{"compound": "hydroxylated m-HfO2(-111) (2.3 terminal OH/nm², 2.3 bridging OH/nm²)", "system": "reaction O-H* + RuO4 → O-RuO3(OH)*, 10 Pa gas pressure, 1.31 nm² cell", "method": "transition-state theory on ωB97M-V//r2SCAN+rVV10", "remark": "r2SCAN+rVV10 missed its lab check on sticking probabilities; a lower path may exist; its electronic state is in doubt; other bonds change too; the reference surface relaxed to a lower form; the surface rearranged as it relaxed", "log10 of the rate constant of the reverse reaction in s⁻¹ at 250 °C": 6.0}